Calculations on the reaction HexSH → C6H13S* + H* (by S-H scission; HexSH = hexanethiol) on amorphous HfO2 surface bearing 6.7 OH groups per nm² (1.19 nm² cell) with r²SCAN+rVV10 (remark: one patch of a glass that a learned potential made; other bonds change too) yield a Bader atomic charge of the Hf atom taking part in the reaction, at the transition state of 2.68 e, a Bader atomic charge of the O atom taking part in the reaction, at the transition state of -1.27 e, a Bader atomic charge of the S atom taking part in the reaction, at the transition state of -0.49 e and a Bader atomic charge of the H atom taking part in the reaction, at the transition state of 0.43 e.
With r²SCAN+rVV10, we obtain for the reaction HfCl4 → HfCl3* + Cl* at a full inhibitor layer of hexafluoroacetylacetone (enol) (bound by Hhfac → C5HO2F6* + ½ H2; 2.5 per nm²), less one molecule per cell, on bare Ru(0001) (1.57 nm² cell) a Bader atomic charge of the Hf atom taking part in the reaction, at the transition state of 2.31 e and a Bader atomic charge of the Cl atom taking part in the reaction, at the transition state of -0.45 e.
With r²SCAN+rVV10, we obtain for the reaction HfCl4 → HfCl3* + Cl* at a full inhibitor layer of diethyl sulfide (bound by Et2S → C2H5S* + C2H5*; 2.7 per nm²), less one molecule per cell, on clean W(110) (1.48 nm² cell) a Bader atomic charge of the Hf atom taking part in the reaction, at the transition state of 1.94 e and a Bader atomic charge of the Cl atom taking part in the reaction, at the transition state of -0.64 e.
With r²SCAN+rVV10, we obtain for the reaction O-H* + O-HfI3* → (O)2HfI2* + HI (later ligand exchange; following O-H* + HfI4 → O-HfI3* + HI; the grafted Hf is bonded to one O and one OH of the surface) on amorphous SiO2 with 4.1 OH groups per square nanometer (1.45 nm² cell) (remark: one patch of a glass that a learned potential made) a Bader atomic charge Q(Hf) of the reacting atom in the transition-state structure of 2.37 e and a Bader atomic charge Q(I) of the reacting atom in the transition-state structure of -0.29 e.